Compound	Space group	Case	Method	Result
cubic TiCu₂Ga intermetallic	Fm3̄m	(110) slab, 6.3 Å thick film	r2SCAN meta-GGA	average nearest-neighbor distance ⟨dNN⟩ 2.568 angstrom; distance between the top and bottom atomic planes of the slab 4.241 angstrom; minimum atomic pair distance r_min 2.546 angstrom
YGa3	R-3m	(0001) surface, 9.2 Å film	WC	workfunction 3.70 eV
monoclinic yttrium carbide (YC₂)	C2/m	-	DFT-LDA	D(E) averaged from about 0.4 eV below to about 0.4 eV above EF 0.139 states/eV per atom
NbNi2Si2	I4/mmm	Al substituting for Ni, 1 in 10	GGA-PBEsol	substitutional energy 1.06 eV